[DFT (r2SCAN)] FeTi4S8 (C2/m): theoretical band gap = 0.00 eV
[the study of doping limits (r2SCAN, against HSE06's band edges)] CuMg2GaSe4 (I-42m): n-type doping limit below the conduction-band bottom = 0.57 eV, p-type doping limit above the valence-band top = 0.61 eV, lower doping limit = 0.57 eV
[DFT (r2SCAN)] cubic Ca3N2, no spin: formation energy = -0.95 eV/atom [measured: Ca3N2 (Ia-3): formation enthalpy -431 kJ/mol (298 K)]
[DFT (r2SCAN)] PtGeAs (P2/m): density = 10.16 g/cm³, energy above competing phases = 53 meV/atom, cohesive energy = 4.56 eV/atom, states at Fermi level = 0.38 per eV per atom
[hybrid DFT (HSE06)] ordered CuGa0.5Al0.5Se2 (I-4): complexity factor of the holes in HSE06 = 0.9, hole mass in HSE06, in the lightest direction = 0.55 mₑ, hole mass in HSE06, in the heaviest direction = 0.85 mₑ, least vertical distance from the holes' band to the next, near its edge, in HSE06 = 0.06 eV, assured complexity factor of the holes in HSE06 = 0.9, assured density-of-states mass of the holes in HSE06 = 0.67 mₑ
[r2SCAN, of the electrons alone, at long wavelengths] CuYBaSe3 (Cmcm): refractive index = 2.599, birefringence = 0.163
[DFT (r2SCAN)] Hf3InN2(0001) surface (P63/mmc): surface energy = 1.84 J/m2
[hybrid DFT (HSE06)] Ga4CdSb4Se (R3m): theoretical least direct gap = 0.80 eV